Simulation summary

| Formula | Space group | Theory | Remark | Energy of mixing from HfZr2TiO8 and HfZr2TiS8 in the C222 structure [meV/atom] |
|---|---|---|---|---|
| ordered Hf0.5ZrTi0.5S3O | C2, monoclinic | WC | doubtful: the cell and its end members may not have kept one structure | 211.2 |